Simulation summary

Within r2SCAN, the Y-Pt-Zn compound Y2Pt3Zn [P63/mmc, No. 194] is found to have a ρλ along the worst axis of 23.1 ×10⁻¹⁶ Ω m².
Within HSE06, cesium americium selenide (CsAmSe2) [R-3m, No. 166] is found to have a calculated VBM–CBM gap of 1.04 eV.
BrHg2NaO2 [P6222, No. 180] was studied in r2SCAN, where its V_zz(Na) equals 1.53 ×10²¹ V/m², its η_Q(Na) equals 0.15, its unsigned quadrupole coupling constant (QCC) of Na equals 3.85 MHz, its highest NQR transition frequency for Na equals 1.93 MHz, its V_zz(O) equals -13.1 ×10²¹ V/m² and its η_Q(O) equals 0.58.
Within r2SCAN, Ca6In5 [Immm] is found to have an unscreened Drude plasma frequency ħω_p of 3.26 eV, an unscreened plasma energy (minimum over polarisation directions) of 2.84 eV, a lowest-energy plasmon of 10.42 eV, a plasmonic quality factor −ε_1/ε_2 at 633 nm of 0.46, a fraction of incident sunlight absorbed by an opaque specimen of 36 % and a VLT (10 nm film) of 38 %.